Compound	Space group	System	Functional	Remark	Result
CrPt4Au3	I4/mmm	-	PBEsol+DMFT	-	maximum long-time d-shell magnetic moment in the paramagnetic phase 3.653 μ_B; maximum short-time (τ = 0) d-shell moment 3.860 μ_B
TaPt2	Fd-3m	-	MACE-MPA-0 (machine-learned potential)	-	lowest zone-center optical phonon frequency (negative if imaginary) -69.22 cm-1
VNi2Al	P4/mmm	(001) plane strained biaxially by -2%	DFT (r2SCAN)	-	lowest zone-center optical phonon frequency (negative if imaginary) 165.4 cm-1
KMgCuTe2	P2/c	-	DFT (r2SCAN)	doubtful	directionally averaged hole effective mass (harmonic mean) 0.779 mₑ